DFT results

When Cd_Ti in AgTi2 [I4/mmm] (sublattice concentration 1/18) is calculated with DFT-HSE06, the substitution energy is 0.65 eV. We ran DFT-r2SCAN on N substituting for O in CaBiO2I [Cmcm] (1 in 12) and found that its substitution energy is 5.17 eV. When Pt_Ni (site 2 of 3) in GeNi3Pd3Si5 [P4mm] (sublattice concentration 1/12) is calculated with rev-vdW-DF2 (remark: doubtful: it includes the strain energy of another functional's geometry), the substitution energy is -0.41 eV. We ran DFT-PBEsol on Si_Al (site 1 of 3) in Ag4Al3 [I4mm] (sublattice concentration 1/15) and found that its substitution energy is 0.47 eV.